DFT results

| formula | space group | theory | remark | result |
|---|---|---|---|---|
| SnZnNa2Cl6 | No. 146 | DFT (PBEsol) | - | elastic stiffness constant C13 24.08 GPa; elastic stiffness constant C33 41.21 GPa; elastic stiffness constant C44 10.72 GPa; Poisson's ratio (Voigt–Reuss–Hill average) 0.364; aggregate compressional wave velocity V_P 3.785 km s⁻¹; transverse elastic wave velocity in the polycrystal 1.752 km s⁻¹ |
| BeGa2SiN4 | I-42m | DFT (PBEsol) | - | elastic stiffness constant C13 155.2 GPa; elastic stiffness constant C33 324.8 GPa; elastic stiffness constant C44 179.4 GPa; Poisson's ratio (Voigt–Reuss–Hill average) 0.240; aggregate compressional wave velocity V_P 8.788 km s⁻¹; transverse elastic wave velocity in the polycrystal 5.141 km s⁻¹ |
| Al4InAs4Sb | No. 160 | DFT-LDA | - | elastic stiffness constant C13 34.88 GPa; elastic stiffness constant C33 132.9 GPa; elastic stiffness constant C44 31.63 GPa; Poisson's ratio (Voigt–Reuss–Hill average) 0.268; Vickers hardness (empirical model) 5.515 GPa; aggregate compressional wave velocity V_P 5.135 km s⁻¹ |
| PtSnZrS6 | No. 156 | rVV10 | - | elastic stiffness constant C13 18.16 GPa; elastic stiffness constant C33 37.45 GPa; elastic stiffness constant C44 12.12 GPa; Poisson's ratio (Voigt–Reuss–Hill average) 0.250 |
| RhLiS2 | No. 164 | DFT (PBEsol) | - | elastic stiffness constant C13 41.21 GPa; elastic stiffness constant C33 86.15 GPa; elastic stiffness constant C44 32.36 GPa; Poisson's ratio (Voigt–Reuss–Hill average) 0.269; aggregate compressional wave velocity V_P 5.251 km s⁻¹; transverse elastic wave velocity in the polycrystal 2.950 km s⁻¹ |
| Ga2Mn2La | No. 139 | hybrid DFT (HSE06) | not the ground state | elastic stiffness constant C13 48.65 GPa; elastic stiffness constant C33 94.80 GPa; elastic stiffness constant C44 54.82 GPa; largest atomic spin magnetic moment 4.419 μ_B; Poisson's ratio (Voigt–Reuss–Hill average) 0.227; aggregate compressional wave velocity V_P 4.564 km s⁻¹ |
| Sn2ZnCdO6 | No. 146 | DFT (PBEsol) | - | elastic stiffness constant C13 91.19 GPa; elastic stiffness constant C33 179.2 GPa; elastic stiffness constant C44 26.28 GPa; Poisson's ratio (Voigt–Reuss–Hill average) 0.364; aggregate compressional wave velocity V_P 5.433 km s⁻¹; transverse elastic wave velocity in the polycrystal 2.510 km s⁻¹ |
| Sc2O2Se | No. 164 | vdW-DF3-opt2 | - | elastic stiffness constant C13 86.98 GPa; elastic stiffness constant C33 233.3 GPa; elastic stiffness constant C44 89.32 GPa; Poisson's ratio (Voigt–Reuss–Hill average) 0.268; aggregate compressional wave velocity V_P 7.047 km s⁻¹; transverse elastic wave velocity in the polycrystal 3.970 km s⁻¹ |
| Al4AsSb3 | P-4m2 | DFT (PBEsol) | - | elastic stiffness constant C13 43.44 GPa; elastic stiffness constant C33 84.38 GPa; elastic stiffness constant C44 38.82 GPa; Poisson's ratio (Voigt–Reuss–Hill average) 0.274; Vickers hardness (empirical model) 4.627 GPa; aggregate compressional wave velocity V_P 4.889 km s⁻¹ |
| In2Sr2O5 | No. 121 | DFT (PBEsol) | - | elastic stiffness constant C13 104.1 GPa; elastic stiffness constant C33 149.5 GPa; elastic stiffness constant C44 47.18 GPa; Poisson's ratio (Voigt–Reuss–Hill average) 0.359; aggregate compressional wave velocity V_P 5.195 km s⁻¹; transverse elastic wave velocity in the polycrystal 2.438 km s⁻¹ |
| Ni9FeMn2 | No. 164 | DFT (PBEsol) | - | elastic stiffness constant C13 108.9 GPa; elastic stiffness constant C33 416.0 GPa; elastic stiffness constant C44 95.77 GPa; largest atomic spin magnetic moment 3.157 μ_B; Poisson's ratio (Voigt–Reuss–Hill average) 0.278; aggregate compressional wave velocity V_P 6.308 km s⁻¹ |
| Mg3GeTe4 | No. 121 | DFT (PBEsol) | - | elastic stiffness constant C13 31.51 GPa; elastic stiffness constant C33 41.92 GPa; elastic stiffness constant C44 1.00 GPa; Poisson's ratio (Voigt–Reuss–Hill average) 0.461 |
| AlB2N2P | No. 119 | DFT (PBEsol) | - | elastic stiffness constant C13 137.0 GPa; elastic stiffness constant C33 397.0 GPa; elastic stiffness constant C44 199.2 GPa; Poisson's ratio (Voigt–Reuss–Hill average) 0.195; Vickers hardness (empirical model) 25.10 GPa; aggregate compressional wave velocity V_P 11.71 km s⁻¹ |
| ordered W0.5Mo0.5Ru | No. 139 | DFT (PBEsol) | - | elastic stiffness constant C13 255.4 GPa; elastic stiffness constant C33 453.5 GPa; elastic stiffness constant C44 166.2 GPa; polarization-averaged intraband plasma energy 8.690 eV; Drude plasma frequency for light polarized in the basal plane 8.974 eV; free-carrier plasma energy in the c direction 8.091 eV |
| Li2KBP2 | No. 139 | DFT (PBEsol) | - | elastic stiffness constant C13 22.02 GPa; elastic stiffness constant C33 65.67 GPa; elastic stiffness constant C44 3.20 GPa; Poisson's ratio (Voigt–Reuss–Hill average) 0.361 |
| Fe2SiGe | P4/mmm | vdW-DF3-opt1 | - | elastic stiffness constant C13 132.1 GPa; elastic stiffness constant C33 425.7 GPa; elastic stiffness constant C44 57.00 GPa; Poisson's ratio (Voigt–Reuss–Hill average) 0.336; aggregate compressional wave velocity V_P 6.486 km s⁻¹; transverse elastic wave velocity in the polycrystal 3.227 km s⁻¹ |
| NiZr2Hf | No. 123 | DFT (PBEsol) | - | elastic stiffness constant C13 98.57 GPa; elastic stiffness constant C33 159.6 GPa; elastic stiffness constant C44 61.28 GPa; Poisson's ratio (Voigt–Reuss–Hill average) 0.320; aggregate compressional wave velocity V_P 4.540 km s⁻¹; transverse elastic wave velocity in the polycrystal 2.335 km s⁻¹ |
| Sn2Ni2CaO7 | No. 139 | DFT (PBEsol) | not the ground state | elastic stiffness constant C13 86.24 GPa; elastic stiffness constant C33 243.8 GPa; elastic stiffness constant C44 39.83 GPa; largest atomic spin magnetic moment 1.466 μ_B; Poisson's ratio (Voigt–Reuss–Hill average) 0.333; aggregate compressional wave velocity V_P 6.226 km s⁻¹ |
| BeHgS2 | P-4m2 | vdW-DF3-opt2 | - | elastic stiffness constant C13 61.88 GPa; elastic stiffness constant C33 116.8 GPa; elastic stiffness constant C44 35.42 GPa; Poisson's ratio (Voigt–Reuss–Hill average) 0.325; aggregate compressional wave velocity V_P 4.380 km s⁻¹; transverse elastic wave velocity in the polycrystal 2.232 km s⁻¹ |
| MgCdHg2S4 | I-42m | DFT (PBEsol) | - | elastic stiffness constant C13 53.23 GPa; elastic stiffness constant C33 69.75 GPa; elastic stiffness constant C44 24.51 GPa; Poisson's ratio (Voigt–Reuss–Hill average) 0.373; aggregate compressional wave velocity V_P 3.798 km s⁻¹; transverse elastic wave velocity in the polycrystal 1.709 km s⁻¹ |
| Ca4GeTe5 | I4 | DFT (PBEsol) | - | elastic stiffness constant C13 11.48 GPa; elastic stiffness constant C33 91.07 GPa; elastic stiffness constant C44 16.88 GPa; Poisson's ratio (Voigt–Reuss–Hill average) 0.242; aggregate compressional wave velocity V_P 3.936 km s⁻¹; transverse elastic wave velocity in the polycrystal 2.296 km s⁻¹ |
| GaPt2Sc | No. 123 | DFT (PBEsol) | - | elastic stiffness constant C13 110.9 GPa; elastic stiffness constant C33 339.9 GPa; elastic stiffness constant C44 46.95 GPa; polarization-averaged intraband plasma energy 5.436 eV; Drude plasma frequency for light polarized in the basal plane 6.579 eV; free-carrier plasma energy in the c direction 1.446 eV |
| PtRh2Cu | No. 119 | DFT (PBEsol) | - | elastic stiffness constant C13 201.3 GPa; elastic stiffness constant C33 375.6 GPa; elastic stiffness constant C44 137.9 GPa; polarization-averaged intraband plasma energy 4.940 eV; Drude plasma frequency for light polarized in the basal plane 5.601 eV; free-carrier plasma energy in the c direction 3.235 eV |
| Ta2Na2SeS3 | No. 156 | DFT (PBEsol) | - | elastic stiffness constant C13 39.99 GPa; elastic stiffness constant C33 136.4 GPa; elastic stiffness constant C44 41.84 GPa; Poisson's ratio (Voigt–Reuss–Hill average) 0.236; aggregate compressional wave velocity V_P 4.739 km s⁻¹; transverse elastic wave velocity in the polycrystal 2.785 km s⁻¹ |
| InAl4PAs4 | R3m | DFT (PBEsol) | - | elastic stiffness constant C13 38.41 GPa; elastic stiffness constant C33 138.1 GPa; elastic stiffness constant C44 32.32 GPa; Poisson's ratio (Voigt–Reuss–Hill average) 0.277; Vickers hardness (empirical model) 5.603 GPa; aggregate compressional wave velocity V_P 5.534 km s⁻¹ |
| PtAg2In | I-4m2 | DFT (PBEsol) | doubtful: it relaxed to a cell whose proportions differ from the given one's by over 8% | elastic stiffness constant C13 137.6 GPa; elastic stiffness constant C33 164.5 GPa; elastic stiffness constant C44 58.19 GPa; polarization-averaged intraband plasma energy 7.384 eV; Drude plasma frequency for light polarized in the basal plane 6.872 eV; free-carrier plasma energy in the c direction 8.314 eV |
| ZnNiIrTa | No. 119 | DFT (PBEsol) | - | elastic stiffness constant C13 210.8 GPa; elastic stiffness constant C33 365.4 GPa; elastic stiffness constant C44 108.1 GPa; polarization-averaged intraband plasma energy 1.602 eV; Drude plasma frequency for light polarized in the basal plane 1.729 eV; ⟨ρλ⟩ (orientational average) 73.03 10⁻¹⁶ Ω m² |
| Pb2Mn2Y | No. 139 | DFT (PBEsol) | not the ground state | elastic stiffness constant C13 59.55 GPa; elastic stiffness constant C33 115.6 GPa; elastic stiffness constant C44 33.62 GPa; largest atomic spin magnetic moment 2.676 μ_B; Poisson's ratio (Voigt–Reuss–Hill average) 0.356 |
| ZnMoNbTi | No. 99 | N12 | - | elastic stiffness constant C13 107.1 GPa; elastic stiffness constant C33 207.8 GPa; elastic stiffness constant C44 25.59 GPa; Poisson's ratio (Voigt–Reuss–Hill average) 0.378; aggregate compressional wave velocity V_P 5.136 km s⁻¹; transverse elastic wave velocity in the polycrystal 2.273 km s⁻¹ |
| BiMgCaCl | No. 166 | PBEsol+D3 | - | elastic stiffness constant C13 28.12 GPa; elastic stiffness constant C33 73.66 GPa; elastic stiffness constant C44 28.79 GPa; Poisson's ratio (Voigt–Reuss–Hill average) 0.279 |
| Hf2C | No. 166 | DFT (PBEsol) | - | elastic stiffness constant C13 78.32 GPa; elastic stiffness constant C33 253.5 GPa; elastic stiffness constant C44 49.31 GPa; Poisson's ratio (Voigt–Reuss–Hill average) 0.279; aggregate compressional wave velocity V_P 4.412 km s⁻¹; transverse elastic wave velocity in the polycrystal 2.444 km s⁻¹ |
| GaAgMg2Te4 | No. 121 | DFT (PBEsol) | - | elastic stiffness constant C13 35.49 GPa; elastic stiffness constant C33 52.79 GPa; elastic stiffness constant C44 17.82 GPa; Poisson's ratio (Voigt–Reuss–Hill average) 0.351; aggregate compressional wave velocity V_P 3.517 km s⁻¹; transverse elastic wave velocity in the polycrystal 1.685 km s⁻¹ |